DFT results

Compound; Space group; System; Method; Remark; Formation energy [eV]
Bi2Pd; I4/mmm; neutral Bi-on-Pd antisite, 27-atom cell, Pd-rich; LDA; doubtful: it includes the strain energy of another functional's geometry; 2.47
Pb2AlNbO6; Pm; neutral Pb vacancy, 30-atom cell, from the pure elements; LAK; doubtful: it includes the strain energy of another functional's geometry; 4.42
CsCl-type LiHg; Pm-3m, cubic; neutral Hg vacancy (V_Hg), 32-site supercell, μ_Li at the Li-rich limit; SCAN; doubtful: it includes the strain energy of another functional's geometry; -0.02
wurtzite AlP; P63mc; neutral P-on-Al antisite, 36-atom cell, P-rich; r2SCAN; -; 1.93
grattarolaite (Fe3PO7); R3m, rhombohedral; neutral O vacancy (V_O) (3-fold site), vs. pure elements, 33 atoms/cell; LDA; "not the ground state; doubtful: it includes the strain energy of another functional's geometry"; 3.33
monoclinic Sn2Si4C5Ge; Cm, monoclinic; neutral C vacancy (V_C) (site 4 of 5), vs. pure elements, 36 atoms/cell; r2SCAN+D3(BJ)-ATM+SOC; doubtful: it includes the strain energy of another functional's geometry; 1.51
trigonal ScGaAlN3; P3m1, trigonal; neutral Ga vacancy (V_Ga), vs. pure elements, 24 atoms/cell; PBE; -; 5.28
orthorhombic MgInAlO4; Imma, orthorhombic; neutral Al antisite on the In site (Al_In), vs. pure elements, 28 atoms/cell; r2SCAN+D3(BJ); doubtful: it includes the strain energy of another functional's geometry; -3.96